{"formula": "gaseous MgClI⁻", "case": "doublet, anion of: chloroiodomagnesium", "xc": "ωB97X-D3(BJ)", "zero-point energy [eV]": 0.045}
{"formula": "Si(100)-(2×1), with one H on each dimer atom", "case": "etch step (*Si)2SiF2 + HCl(g) → (*Si)SiClF2 + *SiH (HCl breaking the Si-Si back bond; once the site has reacted with 1 HF), 1.18 nm² cell", "xc": "r2SCAN+rVV10", "remark": "not checked against measurements", "adsorption energy of the reactant in the initial state, negative when bound [eV]": -0.21, "ΔE from the separated reactants to the product [eV]": -0.76}
{"formula": "a-Al2O3 with an OH site density of 7.2 sites/nm²", "case": "reaction OH* + HCOOH → O2CH* + H2O, 1.11 nm² supercell", "xc": "r2SCAN+rVV10", "remark": "not checked against measurements; one patch of a glass that a learned potential made; the slab has a lower form", "ΔE, separated reactants → adsorbed products [eV]": -1.34}
{"formula": "carbon", "sg": "Fd-3m", "case": "substitutional Br dopant, 1E20 defects/cc, defect charge +1, free-carrier scattering off", "xc": "HSE06 (partly with r2SCAN force constants) + T-matrix and Boltzmann transport", "remark": "the same calculation in r2SCAN missed its lab check on dopants that give free carriers; from a small supercell, whose images affect the defect strongly; the force constants are rough", "phonon thermal conductivity kph at 300 K for a Casimir length of 20 nm [W/m·K]": 59.4, "phonon thermal conductivity kph at 300 K for a Casimir length of 100 nm [W/m·K]": 142, "phonon thermal conductivity kph at 300 K for a Casimir length of 1000 nm [W/m·K]": 234}